- a-TiO₂ (4.1 OH/nm²), reaction O-H* + Ru(EtCp)2 → O-Ru(EtCp)* + EtCpH (Ru(EtCp)2 = bis(ethylcyclopentadienyl)ruthenium) at a full inhibitor layer of 3-hexyne (bound by hexyne + H* → C6H11*; 2.7 per nm²), 1.46 nm² cell: HSE06-D3(BJ)//r2SCAN+rVV10 (remark: not checked against measurements; one patch of a glass that a learned potential made; the separated products may be too high) reaction energy (from the separated reactants to the separated products) 2.36 eV
- the reaction Al(CH3)F* → AlF* + CH3* on Al/Ir-terminated IrAl(110): RPBE//rev-vdW-DF2 (remark: this method puts whole depositions too far uphill) reaction energy (each species adsorbed separately) 0.09 eV
- reaction Ru(dmbd)(CO)3* → Ru(CH3C(CH)C(CH2)CH3)(CO)3* + H* on Ru(10-15), dmbd: 2,3-dimethylbutadiene: optB88-vdW//rev-vdW-DF2 (remark: this method puts whole depositions too far uphill) reaction energy (each species adsorbed separately) -1.47 eV
- TiN (100), bare, reaction MoO2Cl2 → MoO2Cl* + Cl* at a full inhibitor layer of diethyl sulfide (bound by Et2S → C2H5S* + C2H5*; 2.2 per nm²), 1.78 nm² cell: rev-vdW-DF2//r2SCAN+rVV10 (remark: not checked against measurements) reaction energy (from the separated reactants to the adsorbed products) -2.71 eV
- reaction Mo((CH3)3CN)2(N(CH3)2)2* → Mo((CH3)3CN)(N(CH3)2)2* + (CH3)3CN* on Mo(111): rev-vdW-DF2 (remark: this method puts whole depositions too far uphill) reaction energy (each species adsorbed separately) -1.70 eV
- elementary step cyclo[CH(SiH₂)CHCHCHCH]* → cyclo[CH(SiH)CHCHCHCH]* + H* on the Co/Si-terminated CoSi(100) surface: r2SCAN+rVV10//rev-vdW-DF2 (remark: not checked against measurements; the slab's lower magnetic state isn't used) reaction energy (each species adsorbed separately) 0.36 eV
- a-HfO₂ (6.7 OH/nm²), reaction O-H* + Hf(MeCp)2Me2 → O-Hf(MeCp)Me2* + MeCpH (Hf(MeCp)2Me2 = dimethylbis(methylcyclopentadienyl)hafnium) at a full inhibitor layer of butanethiol (bound by BuSH + OH* → C4H9S* + H2O; 3.3 per nm²), 1.19 nm² cell: ωB97M-V//r2SCAN+rVV10 (remark: not checked against measurements; a surface atom is drawn up, over an unknown barrier; one patch of a glass that a learned potential made) reaction energy (from the separated reactants to the adsorbed products) 1.58 eV
- Si(100)-(2×1), with one H on each dimer atom, reaction Si-H* + Mo(cht)(CO)3 → Si-Mo(CO)3(cht·H)* (Mo(cht)(CO)3 = tricarbonyl(cycloheptatriene)molybdenum), 1.18 nm² cell: HSE06-D3(BJ)//r2SCAN+rVV10 (remark: not checked against measurements) reaction energy (from the separated reactants to the adsorbed products) -0.60 eV
- AlN(10-10), with one NH2 on each top Al and one H on each top N, reaction N-H* + TiCl4 → N-TiCl3* + HCl (first ligand exchange), 0.93 nm² cell: RPBE//r2SCAN+rVV10 (remark: not checked against measurements; other bonds change too) reaction energy (from the separated reactants to the separated products) 0.47 eV, reaction energy (from the separated reactants to the adsorbed products, before desorption) -0.30 eV, desorption energy of the gaseous product 0.77 eV
- beta-Si₃N₄ (0001) surface, 6.0 NH₂/nm² + 6.0 NH/nm², reaction N-H* + N-SiH2(NHtBu)* → (N)2SiH2* + tBuNH2 (later ligand exchange; following N-H* + SiH2(NHtBu)2 → N-SiH2(NHtBu)* + tBuNH2; the grafted Si is bonded to one NH of the surface), 1.50 nm² cell: HSE06-D3(BJ)//r2SCAN+rVV10 (remark: not checked against measurements) reaction energy (to the separated products) 0.61 eV, reaction energy (to the adsorbed products, before desorption) 0.28 eV, desorption energy of the gaseous product 0.32 eV
- hydrogenated silicon nitride glass (SiN:H, H atomic fraction 20%) represented by Si₄₄N₆₂H₂₆, reaction Si-N + H2 → Si-H + H-N of one molecule with one Si-N bond, at one 1.78 Å bond picked for a low product, with the attacked Si bonded to 4 N, and the leaving N to 3 Si at angles of 124° and 124° to the bond: rev-vdW-DF2 on r2SCAN+rVV10 geometries (remark: the same calculation in r2SCAN+rVV10 missed its lab check on reaction energies; the glass is a bond-switching model) reaction energy (from the free gas and the empty glass, negative if favourable) -0.53 eV
- SiOCH, modeled as methylated amorphous SiO₂ with 2.8 Si-CH₃ and 1.4 OH per nm², reaction O-H* + Hf(MeCp)2Me(OMe) → O-Hf(MeCp)2Me* + MeOH (Hf(MeCp)2Me(OMe) = methoxo(methyl)bis(methylcyclopentadienyl)hafnium), 1.45 nm² cell: HSE06-D3(BJ)//r2SCAN+rVV10 (remark: not checked against measurements; one patch of a glass that a learned potential made; the slab may have a lower form) reaction energy (from the separated reactants to the adsorbed products) -0.83 eV, reaction energy (from the separated reactants to the separated products) -0.72 eV, reaction energy (from the separated reactants to the separated products, with the surface annealed) -1.05 eV, desorption energy of the gaseous product 0.11 eV
- the reaction SiClI* → SiCl* + I* on Ni/Si-terminated NiSi(111): rev-vdW-DF2 (remark: not checked against measurements; the surface itself rearranges; a bond is so stretched that an adsorbate may be little more than its pieces) reaction energy (each species adsorbed separately) -0.78 eV
- CH₃CHCH₂* -> CH₂CHCH₂* + H* on δ-Ni₂Si(100) with Ni termination, in the b < a < c setting: r2SCAN+rVV10//rev-vdW-DF2 (remark: not checked against measurements) reaction energy (each species adsorbed separately) 0.21 eV
- reaction AlCpCl* → Al(Cp)* + Cl* on Al/Rh-terminated RhAl(110): optB88-vdW//rev-vdW-DF2 (remark: this method puts whole depositions too far uphill) reaction energy (each species adsorbed separately) 0.06 eV
- the reaction CCHCO* → CHC* + CO* on Ni(111): r2SCAN+rVV10//rev-vdW-DF2 (remark: not checked against measurements) reaction energy (each species adsorbed separately) -0.86 eV
- SiH₃CH₃(ads) → CH₃(ads) + SiH₃(ads) on C54-phase TiSi₂(111) with Si termination: rev-vdW-DF2 (remark: not checked against measurements) reaction energy (each species adsorbed separately) 0.06 eV
- surface step C₂H₅* + O* → CH₃CH* + OH* on the (211) face of iridium: RPBE//rev-vdW-DF2 (remark: not checked against measurements) reaction energy (each species adsorbed separately) -0.25 eV
- the reaction AlClF2* → AlClF* + F* on Al-terminated Al3Ti(110): RPBE//rev-vdW-DF2 (remark: this method puts whole depositions too far uphill) reaction energy (each species adsorbed separately) 0.45 eV
- reaction of adsorbed Al(CH₃)₂ with adsorbed RhCl₃ to form adsorbed Al(CH₃)₂Cl and RhCl₂ on Rh(111): rev-vdW-DF2 (remark: this method puts whole depositions too far uphill) reaction energy (each species adsorbed separately) -0.04 eV
- reaction Ta(N(CH3)2)5(NH2)* → Ta(N(CH3)2)5(NH)* + H* on N-terminated ε-TaN(10-11): rev-vdW-DF2 (remark: this method puts whole depositions too far uphill) reaction energy (each species adsorbed separately) -1.30 eV
- reaction CoI(a) → Co(a) + I(a) on CoAl(110) with a mixed Al/Co termination: optB88-vdW//rev-vdW-DF2 (remark: this method puts whole depositions too far uphill; the program warned about an electronic state) reaction energy (each species adsorbed separately) -0.25 eV
- clean Cu(111), reaction Hf(NO3)4 → HfN4O12* (with its ring open) at a full inhibitor layer of acetylacetone (enol) (bound by Hacac → C5H7O2* + ½ H2; 2.7 per nm²), less one molecule per cell,, 1.48 nm² cell: optB88-vdW//r2SCAN+rVV10 (remark: not checked against measurements) reaction energy (from the separated reactants to the adsorbed products) -3.09 eV
- the reaction MoO2Br2* → MoO2Br* + Br* on Si-terminated tetragonal MoSi2(112) precovered with 12.1 O per nm², 1.24 nm² cell: optB88-vdW//rev-vdW-DF2 (remark: this method puts whole depositions too far uphill; the surface itself rearranges; the layer rearranges into a higher form than its reference, and a lower one may exist; it may split as it lands; the layer has a lower arrangement that the search missed; may include a further rebuilding of the surface) reaction energy (each species adsorbed separately) 0.14 eV